We ran r2SCAN+rVV10 on the etch step (*N)2(*NH)SiF + HF(g) → (*N)2SiF2···*NH2 (HF adding across the Si-N back bond (to *NH)) on β-Si3N4(0001) surface with 6.0 NH2 and 6.0 NH groups per nm² (surface unit cell of 1.50 nm²) and found that its Bader atomic charge of the reacting silicon atom in the transition-state structure is 3.25 e, its Bader atomic charge of the reacting nitrogen atom in the transition-state structure is -1.84 e, its Bader atomic charge of the reacting fluorine atom in the transition-state structure is -0.83 e and its Bader atomic charge of the reacting hydrogen atom in the transition-state structure is 0.52 e.
We ran PBE0-D3(BJ)//ωB97X-D3(BJ) on the reaction GeCl2Br(g) + e⁻ → GeClBr⁺(g) + Cl(g) + 2e⁻ (remark: not checked against measurements) and found that its thermochemical threshold Eth(0 K) is 11.85 eV.
When an O atom (bonded to 1 In and 4 Zn; 2.94 Å from the defect) at an O vacancy (charge 0; the missing O was bonded to 2 In and 2 Zn; nearest metals Zn at 1.5 Å, In at 1.9 Å, In at 2.4 Å, Zn at 2.6 Å and Zn at 3.0 Å) in non-crystalline In-Zn oxide of metal composition In:Zn = 1:3 is calculated with DFT (r2SCAN) (remark: such values missed their lab check; a learned potential made the glass; it may ionize in a larger cell; includes a lasting rearrangement of the glass), the C_Q (e²qQ/h) of ¹⁷O is 2.16 MHz and the quadrupolar asymmetry parameter ηQ is 0.83.
When SrTiO3 (perovskite) with vacancy concentrations of 1/8 V_Sr and 1/8 V_O per formula unit (stress-free monoclinic Cm phase, most stable ordering found, pseudocubic frame with a ≤ b ≤ c) is calculated with r2SCAN+rVV10 (remark: not checked against measurements), the lattice parameter a is 3.887 Å, the b lattice parameter is 3.887 Å, the c-axis length is 3.894 Å, the volume per formula unit is 58.84 Å3 and the average cation–anion–cation bond angle between linked octahedra is 169.7 deg.
We ran ωB97X-D3(BJ) on gaseous Si(CH2Ph)Cl3⁻ (doublet, anion of: (benzyl)trichlorosilane) and found that its centre-to-ligand Si–C distance is 1.906 Å, its smallest silicon–chlorine internuclear separation (central atom to ligand) is 2.122 Å, its maximum centre-to-ligand Si–Cl distance is 2.276 Å, its minimum C-Si-Cl angle is 96 deg, its maximum C-Si-Cl angle is 102 deg and its smallest angle subtended at silicon by two bonded chlorine atoms is 98 deg.
We ran harmonic transition-state theory on optB88-vdW//rev-vdW-DF2 on the reaction H2* → 2 H* on Al-terminated θ-CuAl2(001) precovered with 15.7 Al per nm² (1.46 nm² cell) (remark: the same calculation in rev-vdW-DF2 missed its lab check on clean surfaces' barriers; the surface itself rearranges) and found that its 300 °C reverse rate constant per site at unit coverages, log10(k/s⁻¹) is 5.0 and its log10 of the reactive uptake coefficient per gas-surface collision at T = 300 °C is -7.3.
We ran optB88-vdW//r2SCAN+rVV10 on the reaction O-[C3H9Si]* + AlCl3 → O-AlCl2* + [C3H9Si]Cl at a full inhibitor layer of (dimethylamino)trimethylsilane (bound by SiMe3(NMe2) + H* → SiC3H9* + C2H7N; 2.8 per nm²), less one molecule per cell, on amorphous SiO2 with 4.1×10¹⁴ OH/cm² (1.45 nm² surface unit cell) (remark: not checked against measurements; one patch of a glass that a learned potential made; the slab has a lower form) and found that its transition-state energy relative to the separated reactants is 0.02 eV, its activation energy from the adsorbed state is 1.51 eV, its reaction energy from the separated reactants to the adsorbed products is -0.64 eV and its E(separated products) − E(separated reactants) is -0.39 eV.
We ran rev-vdW-DF2 on the O-transfer step from adsorbed CH3O to the Rh(111) surface, CH3O* → CH3* + O* (remark: this method missed its lab check) and found that its activation barrier relative to the adsorbed reactant is 1.33 eV.